With transition-state theory on r2SCAN+rVV10, we obtain for the reaction O-H* + O-InCl2* → (O)2InCl* + HCl (later ligand exchange; following O-H* + InCl3 → O-InCl2* + HCl; the grafted In is bonded to one O and one OH of the surface) on amorphous SiO2 surface with 4.1 OH groups per square nanometer (1.45 nm² cell) (remark: this method missed its lab check on barriers; may be largely strain; one patch of a glass that a learned potential made; the products lie above the transition state; the saddle may be that of another motion) a common logarithm of the barrier-crossing rate coefficient in s⁻¹ at 100 °C of -4.8, a common logarithm of the barrier-crossing rate coefficient in s⁻¹ at 200 °C of -0.9, a common logarithm of the barrier-crossing rate coefficient in s⁻¹ at 300 °C of 1.7 and a common logarithm of the barrier-crossing rate coefficient in s⁻¹ at 400 °C of 3.5.